Computed values

Q: What does DFT-r2SCAN give for Cu3Si (space group P63/mmc)?
A: The density is 7.799 g/cm^3, the average nearest-neighbour interatomic distance is 2.518 Å, the lattice parameter along the a axis is 5.128 Å, the unit cell dimension c is 4.090 Å and the minimum pair distance r$_{min}$ around Cu sites is 2.518 Å.

Task: estimate the DFT-HSE06 result for Ga$_2$NiRhCa (space group I$\bar{4}$m2).
Answer: calculated energy band gap 0.0 eV

Q: What does PET-OMat-S (machine-learned potential) give for ordered MnSe$_{0.125}$Te$_{0.875}$ (space group P3m1) (lattice parameters set to Zn$_8$SeTe$_7$ values) (remark: without LO-TO splitting)?
A: The highest phonon wavenumber at q = 0 (without LO–TO splitting) is 227 1/cm.

Task: estimate the DFT-HSE06 result for SnPbSSe (space group R$\bar{3}$m) (-1% (0001) biaxial strain).
Answer: atomic volume 27 Å3/atom

Q: What does DFT-r2SCAN give for PbSrNa$_2$Cl$_6$ (space group R3)?
A: The lowest Γ-point phonon frequency excluding acoustic modes (imaginary reported as negative) is 62.52 1/cm, the mean high-frequency relative permittivity is 2.853, the n$_∞$ (orientational average) is 1.689 and the birefringence Δn (n$_e$ − n$_o$) is -0.013.

Q: What does r2SCAN-L give for AlGa$_3$N$_3$As (space group P3m1)?
A: The formation energy per atom is -0.5 eV per atom.

Q: What does BLYP give for ZrFeRhGa (space group F-43m)?
A: The atomic volume is 16 Å3/atom.

Q: What does DFT-r2SCAN give for HfZr2SiO8 (space group P-42m)?
A: The formation energy per atom is -3.5 eV per atom.

Q: What does MS1 give for wurtzite SiGe (space group P63mc) (+1.2% biaxial strain in the (0001) plane)?
A: The E(ε) − E(0) is 4.075 meV per atom and the mean in-plane normal stress in the tension-positive convention is 2.630 GPa.

Q: What does r2SCAN+SOC give for W$_6$MoTa (space group Cmmm)?
A: The density of states within about 0.2 eV of the Fermi energy is 0.373 states/eV per atom.

Q: What does r2SCAN+SOC give for CoTa$_2$ (space group I4/mcm) (+1% (110) biaxial strain)?
A: The E(ε) − E(0) is 3.023 meV per atom and the mean in-plane normal stress in the tension-positive convention is 2.959 GPa.

Q: What does DFT-PBEsol give for LaAuO (space group P4/nmm)?
A: The arithmetic mean of the Voigt and Reuss shear moduli is 22.84 GPa, the Hill-averaged Young's modulus is 62.81 GPa, the elastic stiffness constant C$_{11}$ is 128.1 GPa, the elastic stiffness constant C$_{12}$ is 58.64 GPa, the elastic stiffness constant C$_{13}$ is 63.97 GPa and the elastic stiffness constant C$_{33}$ is 123.2 GPa.